Calculated properties

compound; symmetry; case; theory; remark; result
amorphous In-Ga oxide (In:Ga = 1:5); -; Ga atom (bonded to 5 O at 1.85 to 2.07 Å) (the higher in coupling of 2 such), defect-free, quenched sample 1; r2SCAN; "such values missed their lab check; a learned potential made the glass"; "C_Q(⁷¹Ga) -21.6 MHz; asymmetry parameter η of the electric field gradient tensor 0.19"
polar dissociation of an isolated NiOI molecule to NiO⁺ and I⁻ by electron impact; -; -; ωB97M-V//ωB97X-D3(BJ); not checked against measurements; Eth (thermochemical, 0 K) 8.42 eV
initially clean w-ZnO(10-10) after exchanging 4.5 O per nm² for 2 F each; -; reaction O(surface) + F2(g) → 2 F(surface) + 1/2 O2(g), surface unit cell of 1.34 nm²; RPBE//r²SCAN+rVV10; not checked against measurements; mean energy of reaction for building up this coverage from zero -4.26 eV
gaseous PBr2⁻; -; singlet, anion of: phosphorus dibromide; ωB97X-D3(BJ); -; "q_Hirshfeld(P) -0.37 e; partial charge per Br atom (Hirshfeld) -0.32 e"
Zr3Ga5; Cmcm; r2SCAN-optimized geometry with lattice parameters b < a < c; PBEsol + Boltzmann transport with a constant mean free path; the same calculation in r2SCAN missed its lab check; "apparent carrier density 1/(e·abs(⟨RH⟩)) at 295 K 1.01 ×10²² cm⁻³; ratio of Hall mobility to mean free path (in nm) at 295 K 2.64 cm² V⁻¹ s⁻¹"
rhombohedral perovskite lanthanum aluminum oxide; -; H_i, charge -1, atom: O with 2 Al at 1.92 Å and 4 La at 2.45 to 2.95 Å, 2.1 Å from the defect; r2SCAN; -; "ground-state partial charge on oxygen from Bader analysis -1.53 e; defect-induced change in the Bader charge on oxygen 0.02 e"
Σ5 (210)[001] symmetric tilt grain boundary in bcc Ta; -; -; RPBE; "not checked against measurements; the cut leaves faces that lie above the crystal's plain ones; may depend on the cell's size"; W_sep (work of separation) 3.88 J/m2
Fd-3m germanium host with phosphorus impurities at 3.12% occupancy of the Ge site (1.4×10²¹ cm⁻³); -; neutral dopants arranged periodically, fixed undoped r2SCAN cell, without spin-orbit interaction, Ec evaluated at L; HSE06 on r²SCAN geometries; "not checked against measurements; the sampled k-points may miss some valleys"; electron Fermi energy (EF − Ec) with the donors replaced by host atoms and their electrons compensated by jellium 0.501 eV
elementary step Rh(CH2CHCH2)* → Rh(CH2CCH2)* + H* on the Si-terminated (011) surface of MnP-type RhSi (axes b < a < c); -; -; rev-vdW-DF2; this method puts whole depositions too far uphill; ΔrE for separately adsorbed species 0.67 eV
GaAs (F-43m) with Ge replacing 1.56% of the As atoms (3.4×10²⁰ cm⁻³); -; regularly spaced neutral dopants, constrained to the pristine r2SCAN cell, no SO coupling; TASK on r²SCAN geometries; not checked against measurements; "dopant-induced energy shift of the lowest-lying state split from the valence-band edge -0.451 eV; VBM spectral weight (lowest split component) 7 %; change in energy with doping of the next-to-lowest level arising from valence band edge splitting 0.088 eV; spectral weight in the next-to-lowest level arising from valence band edge splitting 92 %"
an extra Na atom in amorphous InGaZnO4; -; charge +1, mean over cells; r2SCAN; a learned potential made the glass; "Bader charge of Na in the initial state of the migration 0.88 e; total spin magnetic moment at the initial NEB endpoint 0 μ_B; dNN(Na) in the initial state of migration 2.24 angstrom; E_strain of the glass (initial state of migration) 0.89 eV"
otherwise H-saturated Si(001)(2×1); -; "reaction SiH3CH3(g) → SiH2CH3* + H* (dissociative adsorption; SiH2CH3 goes to the Ge atom and H to the Si atom) at the two atoms of one dimer (bare Si and bare Ge), surface cell area 2.36 nm²"; transition-state theory on r²SCAN+rVV10; this method missed its lab check on barriers; "log10[k(800 °C)/s⁻¹], starting from the adsorbed state 10.5; log10[k(1000 °C)/s⁻¹], starting from the adsorbed state 10.7"
am-InGaZnO4; -; O atom (bonded to 2 In, 1 Ga and 1 Zn at 1.88 to 2.19 Å), quenched sample no. 2, free of defects; r2SCAN; "such values missed their lab check; a learned potential made the glass"; "oxygen-17 quadrupolar coupling C_Q 2.47 MHz; asymmetry parameter η of the electric field gradient tensor 0.45"
the gas-phase dissociative electron attachment e⁻ + Si2HCl5 → SiHCl2SiCl2⁻ + Cl; -; parent molecule: pentachlorodisilane; CCSD(T)//ωB97X-D3(BJ); not checked against measurements; Eth (thermochemical, 0 K) 1.60 eV
amorphous SiO2 with 4.1 OH per nm²; -; "tricarbonyl(trimethylenemethane)ruthenium adsorbed on a full inhibitor layer of butanoic acid (bound by nPrCOOH + OH* → C4H7O2* + H2O; 3.4 per nm²), less one molecule per cell,, 1.45 nm² cell, gas at 10 Pa"; transition-state theory on optB88-vdW//r²SCAN+rVV10; "not checked against measurements; one patch of a glass that a learned potential made; the slab has a lower form; with estimated vibrations"; base-10 logarithm of the equilibrium fractional coverage of the intact adsorbate at 250 °C, without reactions -6.8
electron-induced dipolar dissociation of gaseous IrF3(OH) into IrF3⁺ and OH⁻; -; -; ωB97M-V//ωB97X-D3(BJ); "not checked against measurements; includes a large, rough spin-orbit shift; a ground state's spin is unsure"; Eth (thermochemical, 0 K) 12.26 eV
iridium; Fm-3m; Pd replacing Ir at the peak of the γ-surface path for a 1/6[11-2] displacement on (111); r2SCAN; not checked against measurements; "segregation energy at the site closest to the fault plane (negative = bound) -0.219 eV; Δγ per 1% of sites (dilute random solution estimate) -7.1 mJ/m²"
gas-phase dissociation GaMe2(CF3)⁻ → GaMe(CF3)⁻ + CH3; -; -; ωB97M-V//ωB97X-D3(BJ); not checked against measurements; ΔE_diss(0 K) 1.95 eV
an adlayer of OH on Si-terminated PtSi(011) (axes b < a < c); -; 1.58 nm² cell; rev-vdW-DF2; "not checked against measurements; the surface itself rearranges; lies above a mixture of thinner and denser layers in rev-vdW-DF2; may be far too high, as forms that rebuild the surface were set aside"; "average formation energy per adsorbate at a coverage of 10.8 nm⁻², relative to gas-phase H2O and H2 -0.91 eV; average formation energy per adsorbate at a coverage of 12.0 nm⁻², relative to gas-phase H2O and H2 -0.84 eV"
amorphous oxide with a metal composition of In:Ga:Zn = 4:2:3; -; "O atom (bonded to 2 Ga and 2 Zn; 2.84 Å from the defect) at an O vacancy (charge +2; the missing O was bonded to 2 In and 2 Zn; nearest metals Zn at 2.3 Å, In at 2.5 Å, Zn at 2.6 Å, In at 3.1 Å and In at 3.3 Å)"; r2SCAN; "not checked against measurements; a learned potential made the glass; without the cell's charged background, about 0.2 eV higher per unit of positive charge; with the core hole its sign may differ"; "initial-state ΔBE(O 1s) vs. the O mean in the defect-free film 0.58 eV; initial-state O 1s core-level binding energy shift relative to the same atom in the defect-free structure 0.39 eV"
gas-phase reaction VCl4 + NH3 → VCl3(NH2) + HCl; -; -; transition-state theory on ωB97M-V//PBE0-D3(BJ); "not checked against measurements; the barrier from the reactants' complex may be much higher"; "log10 of the pseudo-first-order rate constant in s⁻¹ at 100 Pa of co-reactant and 200 °C -4.9; log10 of the pseudo-first-order rate constant in s⁻¹ at 100 Pa of co-reactant and 300 °C -3.5; log10 of the pseudo-first-order rate constant in s⁻¹ at 100 Pa of co-reactant and 400 °C -2.5"
cobalt metal; Fm-3m; H bound to a monovacancy, ferromagnetic phase, 5 Co in the first coordination shell of H; RPBE; -; "smallest ħω of the three localized H modes in a rigid host lattice 51 meV; H LVM energy (middle of 3 modes, fixed host) 108 meV; energy of the highest of the three local vibrational modes of H in a frozen host lattice 108 meV"
C-type yttrium(III) oxide; -; Al_Y–H_i pair, most stable configuration of each charge state; HSE06; "the pair may not be bound; not checked against measurements"; "lowest principal elastic dipole moment at charge -1 and EF = Ev (positive sign: defect expands the lattice) -14.2 eV; intermediate principal value of the elastic dipole tensor (positive = expansive) for charge state -1, Fermi level at the VBM -10.3 eV; largest principal value of the elastic dipole tensor in charge state -1 with the Fermi level at the VBM (positive for lattice expansion) -8.0 eV"
amorphous Si3N4 film surface with NH2 and NH site densities of 4.3 and 4.3 nm⁻², respectively; -; "reaction RuO4 → RuO4* (in which the surface's Si-N bond parts) at a full inhibitor layer of benzotriazole (bound by benzotriazole + NH2* → C6H4N3* + NH3; 3.4 per nm²), 1.16 nm² supercell, gas pressure 10 Pa"; transition-state theory on HSE06-D3(BJ)//r²SCAN+rVV10; "not checked against measurements; a structure isn't fully relaxed; from a constrained structure, not a true saddle; its edge-sharing tetrahedra may be unusually reactive; one patch of a glass that a learned potential made; the final products' energy is unknown; the slab has a lower form; with estimated vibrations"; "log10(r_net / s⁻¹) per site at 150 °C, competing reactions neglected -27.1; log10(r_net / s⁻¹) per site at 250 °C, competing reactions neglected -21.8; log10(r_net / s⁻¹) per site at 350 °C, competing reactions neglected -18.1"